Simulation summary

CSi (No. 187), at 1 gigapascals by PBEsol on HSE06 bands+SOC => mean mobility of electrons over crystal directions at 300 K 272.7 cm²/(V s), electron mobility perpendicular to the c axis at 300 K 357.4 cm²/(V s), 300 K electron mobility along the crystallographic c-axis 103.4 cm²/(V s), μp at 300 K (isotropic average) 74.32 cm²/(V s), in-plane (ab) hole mobility at 300 K 91.62 cm²/(V s), μh,c (300 K) 39.72 cm²/(V s); vs experimental value: CSi (4H, P63mc): electron mobility = 1000 cm²/(V s) (along c, 298 K, light doping, 1e14 cm-3); CSi (4H, P63mc) at ambient pressure: hole mobility = 120 cm²/(V s) (300 K, maximum), hole mobility = 120 cm²/(V s) (in the basal plane, 298 K), hole mobility = 120 cm²/(V s) (along c, 298 K); CSi (6H, P63mc): electron mobility = 400 cm²/(V s) (in the basal plane, donor doping 1e16 cm-3); CSi (α) at ambient pressure: electron mobility = 400 cm²/(V s) (300 K, pure material, phonon-limited)